Calculated properties

We ran HSE12 on SrHN(110) surface in I4mm, #107 (10.6 Å slab) (remark: doubtful: it includes the strain energy of another functional's geometry) and found that its surface energy is 0.20 J/m2.

When the (110) surface of ScTi2Fe3 in P4/mmm (12.5 Å film) is calculated with r2SCAN meta-GGA (remark: doubtful), the surface energy is 1.91 J/m2.

We ran MACE-MPA-0 (machine-learned potential) on PdAgO2(100) surface in C2/m, #12 (11.5 Å slab) and found that its surface energy is 0.89 J/m2.

When K2TlPO4(100) surface in Imm2, #44 (14.2 Å slab) is calculated with DFT-LDA (remark: doubtful: it includes the strain energy of another functional's geometry), the surface energy is 0.61 J/m2.

We ran Stillinger-Weber (force field) on CdHg2STe2(100) surface in Cmc2_1, #36 (13.3 Å slab) and found that its surface energy is 0.45 J/m2.

We ran DFT (PBEsol) on MgCu2SiSSe3(010) surface in Cm, #8 (11.9 Å slab) and found that its surface energy is 0.58 J/m2.

When the (0001) surface of YBiO3 in R-3 (9.8 Å film) is calculated with r2SCAN meta-GGA, the surface energy is 0.92 J/m2.

When NbSn2(100) surface in I4/mcm, #140 (10.3 Å slab) is calculated with DFT-LDA (remark: doubtful: it includes the strain energy of another functional's geometry), the surface energy is 1.81 J/m2.

We ran DFT (PBEsol) on MgNbPt2(110) surface in P4/mmm, #123 (4.0 Å slab) and found that its surface energy is 2.10 J/m2.

When wolframite-type MgMoO4(010) surface (17.1 Å slab) is calculated with r²SCAN+D3(BJ)-ATM, the surface energy is 0.72 J/m2.

We ran r2SCAN meta-GGA on MnCo4Ni4(100) surface in I4/mmm, #139 (7.4 Å slab) and found that its surface energy is 2.51 J/m2.

We ran DFT (PBEsol) on the (100) surface of La5PSb4 in I4/mmm (9.0 Å film) and found that its surface energy is 1.01 J/m2.

When RhAuGa3(110) surface in C2/m, #12 (4.4 Å slab) is calculated with DFT (PBEsol) (remark: doubtful: the cells may differ in a second way, such as a distortion that only some of them made, so their differences needn't come from the stated change), the surface energy is 0.97 J/m2.

When Cu2InAlS2Se2(100) surface in C2, #5 (5.5 Å slab) is calculated with r2SCAN meta-GGA, the surface energy is 0.84 J/m2.

We ran r2SCAN meta-GGA on GaAl4AsSb4(11-20) surface in R3m, #160 (4.3 Å slab) and found that its surface energy is 0.51 J/m2.

When Hf2GaC(11-20) surface in P6_3/mmc, #194 (8.1 Å slab) is calculated with PET-OMat-S (machine-learned potential), the surface energy is 2.01 J/m2.

When the (101) surface of CoNi5 in P4/mmm (9.5 Å film) is calculated with EAM (force field), the surface energy is 2.08 J/m2.

We ran AM05 on TaNbMoP3(010) surface in Cm, #8 (8.2 Å slab) (remark: doubtful: it includes the strain energy of another functional's geometry) and found that its surface energy is 2.72 J/m2.

We ran HSE06 hybrid DFT on the (100) surface of Pd5Au in C2/m (11.3 Å film) (remark: doubtful: it includes the strain energy of another functional's geometry) and found that its surface energy is 1.26 J/m2.

We ran r²SCAN+SOC on La3Zn2Al(110) surface in P4/mmm, #123 (10.4 Å slab) and found that its surface energy is 0.81 J/m2.

When BaZnP(010) surface in C2/m, #12 (12.5 Å slab) is calculated with PET-MAD-S 1.6 (machine-learned potential), the surface energy is 0.74 J/m2.

When KCuCl2(11-20) surface in R-3m, #166 (9.7 Å slab) is calculated with r2SCAN meta-GGA, the surface energy is 0.12 J/m2.

We ran mBEEF on CaYAgS3(100) surface in P2_1/m, #11 (21.9 Å slab) (remark: doubtful: it includes the strain energy of another functional's geometry) and found that its surface energy is 0.80 J/m2.

We ran DFT (PBEsol) on the (100) surface of VGe2 in I4/mmm (8.1 Å film) and found that its surface energy is 2.02 J/m2.

When TiPo(11-20) surface in P6_3/mmc, #194 (5.6 Å slab) is calculated with DFT-LDA, the surface energy is 0.82 J/m2.

When Nb2VAu2(001) surface in I4/mmm, #139 (22.8 Å slab) is calculated with mBEEF, the surface energy is 1.45 J/m2.

When Pt8Ag(0001) surface in P-31m, #162 (6.8 Å slab) is calculated with DFT-LDA (remark: doubtful: it includes the strain energy of another functional's geometry), the surface energy is 2.05 J/m2.

We ran PET-OMAD-S (machine-learned potential) on Zr3Ti3GeSi2(10-10) surface in P-62m, #189 (6.1 Å slab) and found that its surface energy is 2.24 J/m2.

When the (010) surface of Y2PdGe in Amm2 (11.6 Å film) is calculated with MACE-MPA-0 (machine-learned potential), the surface energy is 1.16 J/m2.

We ran SevenNet-l3i5 (machine-learned potential) on GeSiC(010) surface in Cm, #8 (8.3 Å slab) and found that its surface energy is 0.79 J/m2.

When Y2NiGe(010) surface in P2_1/m, #11 (8.2 Å slab) is calculated with r²SCAN+rVV10, the surface energy is 1.56 J/m2.

We ran DFT (PBEsol) on the (110) surface of Rh3Cu4 in I4/mmm (5.7 Å film) and found that its surface energy is 2.34 J/m2.